gas-phase dissociative electron attachment e⁻ + TaO(OMe) → Ta(OMe)⁻ + O; B2GP-PLYP-D3(BJ)//ωB97X-D3(BJ) (remark: not checked against measurements); 0 K thermochemical limit for the reaction 8.05 eV
H-loss channel forming CF3CF⁻ in DEA to gaseous CF3CHF, parent molecule: 1,2,2,2-tetrafluoroethyl radical; B2GP-PLYP-D3(BJ)//ωB97X-D3(BJ) (remark: not checked against measurements); 0 K thermochemical limit for the reaction 2.29 eV
the gas-phase dissociative ionization e⁻ + SeH(NEtMe) → Se(NEtMe) + H⁺ + 2 e⁻; CCSD(T)//ωB97X-D3(BJ) (remark: not checked against measurements); 0 K thermochemical limit for the reaction 16.36 eV
gas-phase dissociative ionization e⁻ + Si(iPr)Cl3 → SiCl3 + iPr⁺ + 2 e⁻; r2SCAN-D4//ωB97X-D3(BJ) (remark: not checked against measurements); 0 K thermochemical limit for the reaction 10.76 eV
the gas-phase dissociative electron attachment e⁻ + WCl4Br → WCl4 + Br⁻; r2SCAN-D4//ωB97X-D3(BJ) (remark: not checked against measurements); 0 K thermochemical limit for the reaction -1.01 eV
dissociative electron attachment to gas-phase MoCl2(CO) yielding Cl⁻ and MoCl(CO); ωB97M-V//ωB97X-D3(BJ) (remark: not checked against measurements; a ground state's spin is unsure); 0 K thermochemical limit for the reaction 0.00 eV
the gas-phase dissociative electron attachment e⁻ + Ta(NtBu)Br2 → TaBr2 + NtBu⁻; PBE0-D3(BJ)//ωB97X-D3(BJ) (remark: not checked against measurements; a ground state's spin is unsure); 0 K thermochemical limit for the reaction 5.86 eV
Cl-loss channel forming SiClBr⁻ in DEA to gaseous SiCl2Br; CCSD(T)//ωB97X-D3(BJ) (remark: not checked against measurements); 0 K thermochemical limit for the reaction 1.48 eV
gas-phase ion-pair formation e⁻ + ZnHEt → ZnH⁻ + C2H5⁺ + e⁻; r2SCAN-D4//ωB97X-D3(BJ) (remark: not checked against measurements); 0 K thermochemical limit for the reaction 10.16 eV
polar dissociation of an isolated Mo(CO)(PF3) molecule to Mo(PF3)⁻ and CO⁺ by electron impact; PBE0-D3(BJ)//ωB97X-D3(BJ) (remark: not checked against measurements; a ground state's spin is unsure); 0 K thermochemical limit for the reaction 15.07 eV
electron-impact cracking of Si3H8 gas to SiH(SiH3)2⁺ + H + 2e⁻; ωB97M-V//ωB97X-D3(BJ) (remark: not checked against measurements); 0 K thermochemical limit for the reaction 10.94 eV
dipolar dissociation (DD) channel e⁻ + TeO2(OH)2 → O⁻ + [TeO(OH)2]⁺ + e⁻ (gas phase); ωB97M-V//ωB97X-D3(BJ) (remark: not checked against measurements; unsure, as CCSD(T) disagrees); 0 K thermochemical limit for the reaction 10.52 eV
gas-phase ion-pair formation e⁻ + MoEtCl3 → MoCl3⁻ + C2H5⁺ + e⁻; PBE0-D3(BJ)//ωB97X-D3(BJ) (remark: not checked against measurements); 0 K thermochemical limit for the reaction 7.94 eV
AsCl3 + O⁺ + 2e⁻ channel in the electron ionization of gas-phase AsOCl3; CCSD(T)//ωB97X-D3(BJ) (remark: not checked against measurements); 0 K thermochemical limit for the reaction 16.63 eV
the gas-phase dissociative ionization e⁻ + SiH(OEt) → Si(OEt)⁺ + H + 2 e⁻; r2SCAN-D4//ωB97X-D3(BJ) (remark: not checked against measurements); 0 K thermochemical limit for the reaction 9.27 eV
gas-phase dissociative electron attachment e⁻ + Ge(CH2Ph)Cl3 → Ge(CH2Ph)Cl2 + Cl⁻; PBE0-D3(BJ)//ωB97X-D3(BJ) (remark: not checked against measurements); 0 K thermochemical limit for the reaction 0.38 eV
gas-phase ion-pair formation e⁻ + Hnacnac → nacnac⁺ (rearranged) + H⁻ + e⁻, parent molecule: N,N'-dimethyl-2,4-pentanediimine (enamine), nacnac: the neutral radical of the N,N'-dimethyl-2,4-pentanediiminato ligand; ωB97M-V//ωB97X-D3(BJ) (remark: not checked against measurements); 0 K thermochemical limit for the reaction 7.50 eV
gas-phase dissociative electron attachment e⁻ + BBr3(SMe2) → BBr3⁻ + Me2S; ωB97M-V//ωB97X-D3(BJ) (remark: not checked against measurements); 0 K thermochemical limit for the reaction 0.03 eV
gas-phase dissociative ionization e⁻ + InMe(NH3) → InMe⁺ + NH3 + 2 e⁻; CCSD(T)//ωB97X-D3(BJ) (remark: not checked against measurements); 0 K thermochemical limit for the reaction 7.73 eV
the gas-phase dissociative electron attachment e⁻ + MgCl(OMe) → Mg(OMe) + Cl⁻; r2SCAN-D4//ωB97X-D3(BJ) (remark: not checked against measurements); 0 K thermochemical limit for the reaction 1.15 eV
gas-phase dissociative ionization e⁻ + MoCpMe(CO)3 → MoMe(CO)3 + Cp⁺ + 2 e⁻; B2GP-PLYP-D3(BJ)//ωB97X-D3(BJ) (remark: not checked against measurements); 0 K thermochemical limit for the reaction 12.66 eV
InH(NiPr2) + H⁺ + 2e⁻ channel in the electron ionization of gas-phase InH2(NiPr2); B2GP-PLYP-D3(BJ)//ωB97X-D3(BJ) (remark: not checked against measurements); 0 K thermochemical limit for the reaction 16.51 eV
dissociative electron attachment to gas-phase GeHI2 yielding H⁻ and GeI2; ωB97M-V//ωB97X-D3(BJ) (remark: not checked against measurements); 0 K thermochemical limit for the reaction 0.71 eV
GaBr + Br⁺ + 2e⁻ channel in the electron ionization of gas-phase GaBr2; r2SCAN-D4//ωB97X-D3(BJ) (remark: not checked against measurements); 0 K thermochemical limit for the reaction 13.61 eV
dipolar dissociation (DD) channel e⁻ + TiHCl → H⁻ + [TiCl]⁺ + e⁻ (gas phase); ωB97M-V//ωB97X-D3(BJ) (remark: not checked against measurements); 0 K thermochemical limit for the reaction 9.00 eV
the gas-phase dissociative electron attachment e⁻ + MoCl(CO)5 → Mo(CO)5⁻ + Cl; ωB97M-V//ωB97X-D3(BJ) (remark: not checked against measurements; far from the other functionals); 0 K thermochemical limit for the reaction 1.05 eV
gas-phase ion-pair formation e⁻ + Ta(NtBu)(NEtMe) → Ta(NtBu)⁻ + NEtMe⁺ (rearranged) + e⁻; PBE0-D3(BJ)//ωB97X-D3(BJ) (remark: not checked against measurements); 0 K thermochemical limit for the reaction 8.41 eV
gas-phase dissociative electron attachment e⁻ + Al(EtCp) → Al + EtCp⁻; PBE0-D3(BJ)//ωB97X-D3(BJ) (remark: not checked against measurements); 0 K thermochemical limit for the reaction 2.27 eV
gas-phase dissociative electron attachment e⁻ + HfEt(NMe2)3 → HfEt(NMe2)2 + NMe2⁻; r2SCAN-D4//ωB97X-D3(BJ) (remark: not checked against measurements); 0 K thermochemical limit for the reaction 3.55 eV
the gas-phase dissociative ionization e⁻ + Ti(OiPr)3 → Ti(OiPr)2 + OiPr⁺ (rearranged) + 2 e⁻; PBE0-D3(BJ)//ωB97X-D3(BJ) (remark: not checked against measurements); 0 K thermochemical limit for the reaction 10.21 eV
gas-phase dissociative electron attachment e⁻ + GeH2(iPr) → GeH2 + iPr⁻; ωB97M-V//ωB97X-D3(BJ) (remark: not checked against measurements); 0 K thermochemical limit for the reaction 2.08 eV
dissociative electron attachment to gas-phase Pd(CO) giving Pd⁻ + CO; r2SCAN-D4//ωB97X-D3(BJ) (remark: not checked against measurements); 0 K thermochemical limit for the reaction 1.64 eV